Calculated properties

We ran r²SCAN with independent particles and HSE06's gap on phenacite-type zinc germanate (gap: own, wavelength: 589, thickness: 500) and found that its difference in optical absorption threshold between polarizations is 0.02 eV, its abs. coeff. (589 nm) is 0.00 per μm, its maximum theoretical power conversion efficiency (PCE) of a solar absorber layer 500 nm thick is 0.0 %, its electronic contribution to the relative permittivity at the independent-particle level is 3.03 and its Abbe number Vd is 33.3.
We ran r²SCAN with independent particles and HSE06's gap on alpha-SrSiO3 (C2/c) (gap: HSE06, wavelength: 589, thickness: 500) and found that its difference in optical absorption threshold between polarizations is 0.25 eV, its abs. coeff. (589 nm) is 0.00 per μm, its maximum theoretical power conversion efficiency (PCE) of a solar absorber layer 500 nm thick is 0.0 %, its electronic contribution to the relative permittivity at the independent-particle level is 2.58 and its Abbe number Vd is 69.4.